Simulation summary

Ag3GeSe2S2 (space group C2) was studied in r2SCAN meta-GGA, where its density of states at the Fermi level equals 0.91 per eV per atom.
SmAu3Al7 (space group R-3c) was studied in r2SCAN meta-GGA, where its density of states at the Fermi level equals 0.18 per eV per atom.
SrPd2Si2 (space group I4/mmm) was studied in r2SCAN meta-GGA, where its density of states at the Fermi level equals 0.54 per eV per atom.
Ti5MoZn2 (space group I4/mmm) was studied in r2SCAN meta-GGA, where its density of states at the Fermi level equals 0.88 per eV per atom.
Mg2Cu6Al5 (space group Pm-3) was studied in r2SCAN meta-GGA, where its density of states at the Fermi level equals 0.23 per eV per atom.
NbNi14Si (space group P4/mmm) was studied in r2SCAN meta-GGA, where its density of states at the Fermi level equals 1.10 per eV per atom.
V5Re4 (space group I4/mmm) was studied in r2SCAN meta-GGA, where its density of states at the Fermi level equals 0.48 per eV per atom.
SrCaGa (space group Pnma) was studied in r2SCAN meta-GGA, where its density of states at the Fermi level equals 0.63 per eV per atom.